1. L12 Ni3Mn, Mo atom occupying a Ni lattice site (MoNi), with 4.17% molybdenum: DFT (r2SCAN) (remark: doubtful) lattice constant a 3.565 Å, mean distance from the doped site to its 12 nearest neighbours 2.559 Å, change in volume per atom 1.405 %